SrRh₂Al₁₀ (Cmcm, no. 63) / r2SCAN / density: 4.35 g/cm³ / energy above competing phases: -10 meV/atom / cohesive energy: 4.28 eV/atom / states at Fermi level: 0.15 per eV per atom
Cu₂InSe₃ (Cc, no. 9) / r²SCANh / density: 5.79 g/cm³ / energy above competing phases: 14 meV/atom
Sr₂PdO₃ (Immm, no. 71) / r²SCAN+rVV10 / density: 6.13 g/cm³ / energy above competing phases: -39 meV/atom / cohesive energy: 5.14 eV/atom; vs experimental value: density = 6.06 g/cm³ (X-ray density, X-ray powder diffraction)
Zr₄Ru (I4/m, no. 87) / r2SCAN / density: 7.47 g/cm³ / energy above competing phases: 22 meV/atom / cohesive energy: 6.08 eV/atom / states at Fermi level: 1.11 per eV per atom
Sc5GeS4 (I4/m) / r2SCAN / density: 3.85 g/cm³ / energy above competing phases: 5 meV/atom / cohesive energy: 5.49 eV/atom / states at Fermi level: 0.41 per eV per atom
indium germanate (P2₁/c, no. 14) / r2SCAN / density: 5.73 g/cm³ / energy above competing phases: 11 meV/atom / cohesive energy: 4.78 eV/atom
Nb2Te (C2/m) / r2SCAN / density: 7.81 g/cm³ / energy above competing phases: 123 meV/atom / cohesive energy: 5.27 eV/atom / states at Fermi level: 0.60 per eV per atom
ZrTi₂Sb (Cmcm, no. 63) / PBEsol / density: 6.66 g/cm³ / energy above competing phases: -17 meV/atom / states at Fermi level: 0.83 per eV per atom
ordered ZnSiAs₁.₅P₀.₅ (C2, no. 5) / r2SCAN / density: 4.42 g/cm³ / energy above competing phases: 4 meV/atom / cohesive energy: 3.34 eV/atom
indium(III) oxide (Pnma, no. 62) / r²SCAN+rVV10 / density: 7.93 g/cm³ / energy above competing phases: 204 meV/atom / cohesive energy: 4.47 eV/atom; vs experimental value: In2O3 (Ia-3): cohesive energy = 4.46 eV per atom (heats of formation); In2O3 (cubic, Ia-3): density = 7.18 g/cm³ (298 K)
BiTa7O19 (P-6c2) / r2SCAN / density: 8.78 g/cm³ / energy above competing phases: -10 meV/atom / cohesive energy: 7.10 eV/atom
InSnS₃ (P3̄1m, no. 162) / r²SCAN+rVV10 / density: 4.46 g/cm³ / energy above competing phases: 156 meV/atom / cohesive energy: 3.56 eV/atom
calcium indate (Fd3̄m, no. 227) / r2SCAN / density: 5.55 g/cm³ / energy above competing phases: 15 meV/atom / cohesive energy: 4.84 eV/atom
ZrNbRh₆ (Fm3̄m, no. 225) / r2SCAN / density: 11.25 g/cm³ / energy above competing phases: -1 meV/atom / cohesive energy: 6.26 eV/atom / states at Fermi level: 0.59 per eV per atom
CuIn₂AsS₂ (I4̄m2, no. 119) / r²SCAN+rVV10 / density: 5.15 g/cm³ / energy above competing phases: 33 meV/atom / cohesive energy: 3.62 eV/atom
CaMg3Zn (P21/m) / r2SCAN / density: 2.44 g/cm³ / energy above competing phases: 17 meV/atom / cohesive energy: 1.86 eV/atom / states at Fermi level: 0.46 per eV per atom
NiVO₄ (Cmcm, no. 63) / r2SCAN / density: 4.38 g/cm³
CaSnGeO5 (C2/c) / r2SCAN / density: 5.03 g/cm³ / energy above competing phases: -16 meV/atom / cohesive energy: 5.23 eV/atom
trigonal V₆C₅ / r2SCAN / density: 5.69 g/cm³ / energy above competing phases: -25 meV/atom / cohesive energy: 6.67 eV/atom / states at Fermi level: 0.51 per eV per atom
Cu₂HgSnTe₃Se (Cm, no. 8) / r²SCAN+rVV10 / density: 6.66 g/cm³ / energy above competing phases: 16 meV/atom / cohesive energy: 3.03 eV/atom / states at Fermi level: 0.03 per eV per atom
Gd₇Pt₂Te₂ (Imm2, no. 44) / r2SCAN / density: 9.30 g/cm³ / energy above competing phases: 6 meV/atom / cohesive energy: 5.10 eV/atom / states at Fermi level: 0.61 per eV per atom
pentabismuth heptaoxide nitrate (P2₁/c, no. 14) / r2SCAN / density: 7.60 g/cm³ / energy above competing phases: -39 meV/atom / cohesive energy: 3.91 eV/atom
TlHoTe₄ (P4/nbm, no. 125) / r2SCAN / density: 7.26 g/cm³ / energy above competing phases: 19 meV/atom
C40 VSi2 (P6422) / r²SCAN+rVV10 / density: 4.77 g/cm³ / energy above competing phases: -133 meV/atom / cohesive energy: 5.35 eV/atom / states at Fermi level: 0.53 per eV per atom; vs experimental value: density = 4.5 g/cm³ (hexagonal)
AgCd₂InS₄ (I4̄2m, no. 121) / r²SCAN+rVV10 / density: 4.85 g/cm³ / energy above competing phases: 5 meV/atom / cohesive energy: 3.25 eV/atom
Ca₆AuGa (P2₁/m, no. 11) / r2SCAN / density: 3.17 g/cm³ / energy above competing phases: 22 meV/atom / cohesive energy: 2.74 eV/atom / states at Fermi level: 0.73 per eV per atom
ScVB₄ (P6/mmm, no. 191) / r2SCAN / density: 4.39 g/cm³ / energy above competing phases: -32 meV/atom / cohesive energy: 6.44 eV/atom / states at Fermi level: 0.21 per eV per atom
Pd₃Bi₂S₂ (I2₁3, no. 199) / r2SCAN / density: 9.02 g/cm³ / energy above competing phases: -2 meV/atom / cohesive energy: 3.64 eV/atom / states at Fermi level: 0.22 per eV per atom
Sc₂AsS (R3̄m, no. 166) / r2SCAN / density: 4.27 g/cm³ / energy above competing phases: 6 meV/atom / cohesive energy: 5.34 eV/atom / states at Fermi level: 0.37 per eV per atom
SrZn2O3 (Cmc21) / r2SCAN / density: 5.19 g/cm³ / energy above competing phases: 22 meV/atom / cohesive energy: 4.26 eV/atom
MgGa2SnN4 (I-42m) / r²SCAN+rVV10 / density: 5.63 g/cm³ / energy above competing phases: 44 meV/atom / cohesive energy: 4.41 eV/atom
Rb₂InGe₄As₇ (Cm, no. 8) / r²SCAN+rVV10 / density: 4.73 g/cm³ / energy above competing phases: 38 meV/atom / cohesive energy: 3.26 eV/atom